Task: estimate the PBEsol result for BaAgZn2 [R3m] (remark: without LO-TO splitting).
Answer: maximum zone-center phonon frequency (no LO-TO splitting) 181 cm⁻¹

Q: What does PBEsol give for ZrPd2 [I4/mmm]?
A: The cell length a is 3.416 Å and the c-axis length is 8.609 Å.
In experiments on ZrPd2 (I4/mmm), a = 3.4 Å (tI6).

Q: What does PBEsol give for the Mg2HgZn2Te5 (100) surface [Imm2] (6.7 Å film)?
A: The ionisation energy is 5.30 eV.

Task: estimate the PBEsol result for neutral O in an interstitial position in Ba2Au3Si [Pmm2] (24-atom cell).
Answer: density of states within about 0.4 eV of the Fermi energy 0.420 states/eV per atom

Task: estimate the LAK result for the (010) surface of γ-CsPbI3 [Pnma] (9.5 Å film) (remark: doubtful: it includes the strain energy of another functional's geometry).
Answer: surface energy γ 0.19 J/m^2

Q: What does TM give for an Al dopant on a Zn site (site 2 of 2) in CdZnO2 [P2] (1 in 6) (remark: doubtful: it includes the strain energy of another functional's geometry)?
A: The energy of substitution is -4.01 eV.

Task: estimate the BEEF-vdW result for the (100) surface of Ca2Zn3 [Immm] (4.4 Å film) (remark: doubtful).
Answer: density of states within about 0.2 eV of the Fermi energy 1.094 states/eV per atom

Task: estimate the PBEsol+DMFT result for BaPbRhGe2 [Fmm2].
Answer: long-time d-shell moment in the paramagnet (maximum over sites) 0.040 μB, maximum short-time (τ = 0) d-shell moment 1.137 μB and quasiparticle mass enhancement 1.037

Q: What does PBEsol give for the (110) surface of TiMoN [I41md] (7.4 Å film)?
A: The density of states within about 0.2 eV of the Fermi energy is 0.832 states/eV per atom.

Q: What does PBEsol give for a neutral Pt-on-Ga antisite in BaPt2Ga2 [I4/mmm] (25-atom cell)?
A: The density of states within about 0.4 eV of the Fermi energy is 0.526 states/eV per atom.

Task: estimate the WC result for the TiSiC2 (010) surface [Pmc2_1] (11.9 Å film) (remark: doubtful: it includes the strain energy of another functional's geometry).
Answer: surface energy γ 2.25 J/m^2

Task: estimate the BLYP result for BaPdO3 [P6_3mc].
Answer: isotropic shear modulus μ (Hill approximation) 24.54 GPa, E_VRH 65.30 GPa, c11 108.6 GPa, c12 39.95 GPa, c13 27.30 GPa and c33 179.8 GPa